Calculated properties

C7H6ClNO3S (space group P21/c)
functional: r2SCAN+rVV10 shifted to the HSE06 gap
static refractive index n(0): 1.84
high-frequency dielectric constant ε∞: 3.37
refractive index at a wavelength of 589 nm: 1.91
long-wavelength birefringence: 0.256
birefringence value (Δn) at λ = 589 nm: 0.287
Abbe value: 13

Bi2ZnK2Rb2 (space group R-3m)
functional: r2SCAN+rVV10 shifted to the HSE06 gap
static refractive index n(0): 2.50
high-frequency dielectric constant ε∞: 6.25
refractive index at a wavelength of 589 nm: 3.28
long-wavelength birefringence: 0.628
birefringence value (Δn) at λ = 589 nm: 1.651
energy at which direct absorption first reaches 1 per micrometre: 1.59 eV

MoCoTeO6 (space group P21212)
functional: r2SCAN+U+rVV10 shifted to the HSE06 gap
static refractive index n(0): 2.22
high-frequency dielectric constant ε∞: 4.93
refractive index at a wavelength of 589 nm: 2.31
long-wavelength birefringence: 0.195
birefringence value (Δn) at λ = 589 nm: 0.231
Abbe value: 18

BaNaSeF (space group P4/nmm)
functional: r2SCAN+rVV10 shifted to the HSE06 gap
static refractive index n(0): 1.97
high-frequency dielectric constant ε∞: 3.87
refractive index at a wavelength of 589 nm: 2.05
long-wavelength birefringence: 0.039
birefringence value (Δn) at λ = 589 nm: 0.045
Abbe value: 17

Ag3Y2CsS5 (space group Cmcm)
functional: r2SCAN shifted to the HSE06 gap
static refractive index n(0): 2.45
high-frequency dielectric constant ε∞: 5.99
refractive index at a wavelength of 589 nm: 2.62
long-wavelength birefringence: 0.066
birefringence value (Δn) at λ = 589 nm: 0.096
energy at which direct absorption first reaches 1 per micrometre: 2.78 eV

CsPH2Cl8 (space group P-1)
functional: r2SCAN+rVV10 shifted to the HSE06 gap
static refractive index n(0): 1.74
high-frequency dielectric constant ε∞: 3.03
refractive index at a wavelength of 589 nm: 1.77
long-wavelength birefringence: 0.056
birefringence value (Δn) at λ = 589 nm: 0.058
Abbe value: 33

FrVOCl4 (space group C2)
functional: r2SCAN+U+rVV10 shifted to the HSE06 gap
static refractive index n(0): 1.91
high-frequency dielectric constant ε∞: 3.66
refractive index at a wavelength of 589 nm: 2.02
long-wavelength birefringence: 0.169
birefringence value (Δn) at λ = 589 nm: 0.285
energy at which direct absorption first reaches 1 per micrometre: 2.66 eV

W2Rb2O7 (space group Pbam)
functional: r2SCAN shifted to the HSE06 gap
static refractive index n(0): 2.04
high-frequency dielectric constant ε∞: 4.18
refractive index at a wavelength of 589 nm: 2.11
long-wavelength birefringence: 0.126
birefringence value (Δn) at λ = 589 nm: 0.165
Abbe value: 20